Simulation summary

- LaGd3Y4Bi4 [C2/m]: SevenNet-0 (machine-learned potential) mean atomic volume 30.6 Å^3/atom
- Cd2Hg3Te5 [R3m]: Stillinger-Weber (force field) G_VRH 16.51 GPa, VRH Young's modulus 43.85 GPa, elastic tensor component C11 66.60 GPa, elastic tensor component C12 31.52 GPa, elastic tensor component C13 29.20 GPa, elastic tensor component C33 68.77 GPa
- ordered Cs0.25Rb0.5Na0.25F [Imm2, orthorhombic]: PBEsol lowest zone-center optical phonon frequency (negative if imaginary) 16.43 cm⁻¹, average electronic part of the relative permittivity 2.184, directionally averaged long-wavelength refractive index 1.478
- ZnGa2SiAs4 [I-42m], +1% biaxial strain in the (100) plane: PET-OMAD-S (machine-learned potential) (remark: without LO-TO splitting) highest phonon wavenumber at q = 0 (without LO–TO splitting) 370 cm⁻¹
- Si5C [P3m1, trigonal], -0.8% biaxial strain in the (0001) plane: r²SCAN relative change in the (0001) interplanar spacing 0.332 %
- La4Al2O [I4/mmm, tetragonal]: HSE06 mean atomic volume 28.8 Å^3/atom
- NiCuBi2 [P-3m1, trigonal]: PBEsol Debye temperature from elastic constants 222.3 K
- WMoSn [I4/mmm], -1% biaxial strain in the (001) plane: HSE06 average DOS within approximately ±0.2 eV of the Fermi level 0.214 states/eV per atom, strain energy 4.828 meV/atom, average in-plane stress (σxx + σyy)/2 (tensile > 0) -3.836 GPa